Relaxed structures from a DFT study of a free-standing (111) film of 5 cation layers cut from monoclinic (P21/c) HfO2; with 6 H2O taken up on each face per 49 Å² cell

They can include metastable forms, forms that only their symmetry keeps from distorting, and reference structures, such as a clean host or a free molecule. Many lattices were held, and may come from another functional. Learned potentials proposed many of the starting structures, and made any amorphous part.

A film (24 H, 20 Hf and 52 O atoms), relaxed in r2SCAN+rVV10:
96
Lattice="7.2621 0 0 -3.1046 6.6914 0 0 0 34.1" pbc="T T F"
H 3.984 3.124 6.999
O 0.203 5.658 7.838
O 3.88 2.828 7.906
H -0.547 6.156 8.195
H 0.197 4.881 8.431
H 3.944 3.645 8.52
H 4.686 1.503 8.601
H 1.31 6.651 8.633
H 2.378 2.306 8.668
H 0.854 2.63 9.042
O 4.967 0.675 9.052
O 1.587 1.978 9.145
H 3.302 5.333 9.245
H -1.336 3.658 9.295
O 3.959 4.708 9.584
O -0.456 3.539 9.671
H -2.044 5.662 9.884
H -0.445 1.996 10.221
O -1.22 6.086 10.256
O 1.624 5.328 10.621
O -0.313 1.177 10.771
O 3.555 2.067 10.99
Hf 5.029 0.566 11.33
Hf 1.744 1.16 11.314
Hf 3.192 4.14 11.534
Hf -0.148 4.638 11.491
O 1.294 3.156 11.927
O 5.203 4.167 12.05
O 0.089 6.577 12.348
O 3.077 5.936 12.544
O 5.441 1.609 13.087
O 1.114 0.96 13.307
O 3.249 3.383 13.546
O -0.118 4.346 13.696
Hf 5.237 3.38 14.036
Hf 1.383 2.908 14.181
Hf 6.494 0.228 14.295
Hf -0.473 6.428 14.412
O -2.358 5.472 14.75
O 1.51 6.465 14.922
O -0.463 2.178 15.154
O 2.386 1.482 15.416
O 1.814 3.919 15.898
O 4.654 3.22 16.103
O -0.409 5.586 16.359
O 3.455 6.626 16.532
Hf 1.569 5.661 16.906
Hf -2.311 5.169 16.96
Hf 2.818 2.509 17.141
Hf 6.2 2.016 17.194
O 4.314 1.052 17.569
O 0.917 2.091 17.742
O 3.115 4.457 17.998
O -1.307 3.759 18.203
O -1.879 6.195 18.684
O 0.97 5.499 18.946
O 6.259 1.213 19.179
O 2.865 2.205 19.351
Hf 0.98 1.249 19.688
Hf 4.38 0.758 19.805
Hf -0.876 4.77 19.92
Hf 2.532 4.298 20.064
O 0.625 3.332 20.404
O 4.521 4.294 20.554
O 2.497 0.026 20.793
O 2.329 6.068 21.013
O 4.691 1.741 21.557
O 0.418 1.1 21.753
O 2.565 3.511 22.051
O -0.788 4.522 22.174
Hf 0.655 3.039 22.61
Hf 4.576 3.538 22.566
Hf 5.844 0.419 22.771
Hf -1.238 6.517 22.787
O 4.213 5.61 23.111
O 0.82 6.499 23.328
O 6.145 2.349 23.479
O 1.728 1.591 23.844
H 0.951 5.68 23.88
H 2.552 2.015 24.216
O 0.961 4.139 24.431
O 3.809 2.967 24.516
H 1.84 4.02 24.809
H 4.467 2.342 24.855
O 5.902 0.312 25.049
O -1.082 5.7 24.956
H -0.35 5.048 25.059
H -1.873 5.371 25.431
H 6.457 1.025 25.468
H 3.077 6.174 25.498
H 3.822 4.031 25.58
H 0.306 2.794 25.671
H 1.052 1.519 25.892
O 3.883 4.848 26.193
O 0.305 2.014 26.258
H 3.782 4.552 27.101
